formula & system & theory & remark & result \\
\hline
EtSH adsorbed on amorphous Al2O3 with 7.2 F per nm² & adsorbed without dissociation, 0.90/nm² & r2SCAN+rVV10 & one small patch, and a learned potential made the glass; the surface is metastable, as it has a lower form; a bond of the surface opens & net atoms-in-molecules (Bader) charge on the adsorbate 0.07 e; vacuum level shift ΔE$_{vac}$ due to adsorption -0.83 eV \\
neutral Y atom interacting with a neutral Ru atom in vacuum & lowest-lying state found, measured from the free-atom dissociation limit & scalar-relativistic ωB97M-V & not checked against measurements & energy relative to the separated atoms at R = 1.3 Å 37.44 eV; energy relative to the separated atoms at R = 1.4 Å 20.51 eV; energy relative to the separated atoms at R = 1.5 Å 10.07 eV; energy relative to the separated atoms at R = 1.6 Å 3.805 eV; energy relative to the separated atoms at R = 1.8 Å -1.784 eV; energy relative to the separated atoms at R = 2 Å -3.066 eV \\